Compound & Symmetry & Functional & p-type limit of E$_F$ − E$_V$(G0W0) [eV] & n-type doping limit below the G0W0 CBM [eV] \\
\hline
monoclinic Mg$_3$Zn$_5$Pt$_4$O$_{16}$ & Cm, no. 8 & r2SCAN for the defects, against the other code's G0W0 band edges & 1.22 & 1.09 \\
AuScO2 & R-3m & r2SCAN for the defects, against the other code's G0W0 band edges & -0.97 & 2.00 \\